Calculated properties

PBE+D3 run on wurtzite indium monoantimonide finished: frequency of the lowest Γ-point optical mode (negative values denote imaginary frequencies) = 29.44 cm^-1